formula & symmetry & system & method & remark & Seebeck coefficient at 900 K and a carrier concentration of 1e+18 cm⁻³ [uV/K] & Seebeck coefficient at 900 K and a carrier concentration of 1e+19 cm⁻³ [uV/K] & Seebeck coefficient at 900 K and a carrier concentration of 1e+20 cm⁻³ [uV/K] & Seebeck coefficient at 900 K and a carrier concentration of 1e+21 cm⁻³ [uV/K] \\
\hline
BaTl$_{2}$ & No. 194 & p-type carriers & HSE06 + spin-orbit coupling & - & -37 & -36 & -24 & 25 \\
Li2B4O7 & I41cd & holes & HSE06 + spin-orbit coupling & The holes are so heavy that they may hop rather than move in bands, which the calculation assumes & 809 & 611 & 412 & 209 \\